monoclinic CaGeSe2 (space group Pm) by r2SCAN+rVV10 and r2SCAN => largest longitudinal e 1.37 C/m², largest longitudinal d 19.4 pC/N, largest shear d 52.1 pC/N, size of hydrostatic d 9.5 pC/N, largest longitudinal g 82.6 mV m/N, largest thickness coupling k2 5.8 %
orthorhombic Ba5In4Te4S7 (space group Imm2) by r2SCAN+rVV10 and r2SCAN => largest longitudinal e 0.20 C/m², largest longitudinal d 9.3 pC/N, largest shear d 20.7 pC/N, size of hydrostatic d 0.8 pC/N, largest longitudinal g 90.2 mV m/N, largest thickness coupling k2 0.8 %
rhombohedral Mg3Si9B36C (space group R3m) by DFT (r2SCAN) => largest longitudinal e 1.05 C/m², largest longitudinal d 3.1 pC/N, largest shear d 2.7 pC/N, size of hydrostatic d 2.6 pC/N, largest longitudinal g 14.2 mV m/N, largest thickness coupling k2 1.5 %
hexagonal Ba3Fe2PtO9 (space group P63mc) by PBEsol+U => largest longitudinal e 0.69 C/m², largest longitudinal d 5.1 pC/N, largest shear d 11.3 pC/N, size of hydrostatic d 3.7 pC/N, largest longitudinal g 18.4 mV m/N, largest thickness coupling k2 0.8 %
tetragonal Nb2Co2AlSb (space group I-42d) by DFT (r2SCAN) => largest longitudinal e 1.11 C/m², largest longitudinal d 6.5 pC/N, largest shear d 11.4 pC/N, size of hydrostatic d 0.0 pC/N, largest longitudinal g 20.6 mV m/N, largest thickness coupling k2 1.4 %
γ-eucryptite (LiAlSiO4) by DFT (r2SCAN) => largest longitudinal e 0.21 C/m², largest longitudinal d 2.1 pC/N, largest shear d 4.0 pC/N, size of hydrostatic d 0.8 pC/N, largest longitudinal g 45.1 mV m/N, largest thickness coupling k2 0.7 %
trigonal RhSi2O(PO4)3 (space group P321) by DFT (r2SCAN) => largest longitudinal e 0.02 C/m², largest longitudinal d 0.3 pC/N, largest shear d 0.6 pC/N, size of hydrostatic d 0.0 pC/N, largest longitudinal g 5.8 mV m/N, largest thickness coupling k2 0.0 %
SrAu2GeSe4 (space group I222) by r2SCAN+rVV10 and r2SCAN => largest longitudinal e 0.57 C/m², size of hydrostatic d 0.0 pC/N, largest longitudinal g 214 mV m/N, largest thickness coupling k2 4.8 %, largest clamped film e31f 1.03 C/m²
rhombohedral SnGe7Te8 (space group R3m) by r2SCAN+rVV10 and r2SCAN => largest longitudinal e 2.66 C/m², largest longitudinal d 79.1 pC/N, largest shear d 154 pC/N, size of hydrostatic d 34.6 pC/N, largest longitudinal g 124 mV m/N, largest thickness coupling k2 18.6 %
tetragonal Hf2FePtSb2 (space group I-42d) by DFT (r2SCAN) => largest longitudinal e 0.41 C/m², largest longitudinal d 2.8 pC/N, largest shear d 7.4 pC/N, size of hydrostatic d 0.0 pC/N, largest longitudinal g 12.1 mV m/N, largest thickness coupling k2 0.3 %
tetragonal CdP2 (space group I4122) by DFT (r2SCAN) => largest longitudinal e 0.00 C/m², largest longitudinal d 0.0 pC/N, largest shear d 6.4 pC/N, size of hydrostatic d 0.0 pC/N, largest longitudinal g 0.0 mV m/N, largest thickness coupling k2 0.0 %
hexagonal KZnAs (space group P-6m2) by r2SCAN+rVV10 and r2SCAN => largest longitudinal e 0.12 C/m², largest longitudinal d 1.5 pC/N, largest shear d 2.9 pC/N, size of hydrostatic d 0.0 pC/N, largest longitudinal g 11.7 mV m/N, largest thickness coupling k2 0.1 %